DFT results

When a Ga atom (bonded to 4 O at 1.83 to 1.88 Å) in amorphous 1:1:2 indium-gallium-zinc oxide (defect-free, quenched sample 3) is calculated with HSE06 on r2SCAN geometries (remark: such values missed their lab check; a learned potential made the glass), the ⁷¹Ga quadrupolar coupling constant C_Q is 10.3 MHz.
We ran r2SCAN + transition-state theory on H interstitial in amorphous Ga-Zn-O (Ga:Zn = 1:5) (150-atom sample no. 4) (remark: a learned potential made the glass; the activation energy is too high, to judge by measurements) and found that its base-10 logarithm of the defect diffusivity in cm²/s at 100 °C, Fermi energy at the conduction band edge, with trapping at charge -1 is -15.2, its base-10 logarithm of the defect diffusivity in cm²/s at 200 °C, Fermi energy at the conduction band edge, with trapping at charge -1 is -12.2, its base-10 logarithm of the defect diffusivity in cm²/s at 300 °C, Fermi energy at the conduction band edge, with trapping at charge -1 is -10.3 and its base-10 logarithm of the defect diffusivity in cm²/s at 400 °C, Fermi energy at the conduction band edge, with trapping at charge -1 is -9.0.
When the gas-phase dissociative ionization e⁻ + TaF3Cl → TaF2Cl + F⁺ + 2 e⁻ is calculated with B2GP-PLYP-D3(BJ)//ωB97X-D3(BJ) (remark: not checked against measurements), the thermodynamic threshold (T = 0 K) is 23.13 eV.
We ran transition-state theory on RPBE with r2SCAN+rVV10's prefactor on a single Ru adatom on the Ta(110) surface (remark: the same calculation in r2SCAN+rVV10 missed its lab check on barriers) and found that its Γ_hop per path in the easiest direction at 25 °C is 18 s⁻¹, its Γ_hop per path in the easiest direction at 100 °C is 2900 s⁻¹, its Γ_hop per path in the easiest direction at 250 °C is 930000 s⁻¹ and its Γ_hop per path in the easiest direction at 400 °C is 2.3e+07 s⁻¹.
When the aqueous equilibrium [Zn(H2O)6]²⁺ + C8H4O4²⁻ ⇌ [Zn(C8H4O4)(H2O)5] + H2O (ligand, in any protonation state: phthalate) is calculated with ωB97M-V/C-PCM//B3LYP-D4 with no outer waters (remark: the same calculation in ωB97M-V/SMD missed its lab check), the log₁₀ K_bind (25 °C) is 18.5.
We ran r2SCAN+rVV10 on polar orthorhombic (Pca21) HfO2 with Sn on 6.25% of the cation sites ((001) film at -2% biaxial strain, one quasi-random Hf30Sn2O64 cell) and found that its average Bader charge of Sn is 2.62 e, its average Bader charge of Hf is 2.73 e and its average Bader charge of O is -1.36 e.
We ran r2SCAN+rVV10 on benzaldehyde adsorbed on amorphous SiO2 with 4.1 OH per nm² (coverage 0.69 per nm², intact) (remark: this method missed its lab check; one small patch, and a learned potential made the glass; the surface is metastable, as it has a lower form; at best metastable, as a reacted form is lower in r2SCAN+rVV10) and found that its adsorption energy E_ads (negative = exothermic) is -1.34 eV.
We ran harmonic transition-state theory on rev-vdW-DF2 on CHCHCHCHCH* dissociation into CHCHCH* and C₂H₂* on the Ni/Si-terminated NiSi(111) surface (remark: this method missed its lab check on barriers) and found that its log10 kf(200 °C) in s⁻¹ is 4.3, its log10 kf(300 °C) in s⁻¹ is 5.8, its log10 kf(400 °C) in s⁻¹ is 7.0 and its log10 of the reverse rate constant in s⁻¹ at 300 °C, per site at unit coverages is -0.1.